Computed values

PBEsol run on ZrPd2NiGe4 (#6) finished: near-Fermi-level density of states (DOS, window half-width ≈ 0.2 eV) = 0.480 states/eV per atom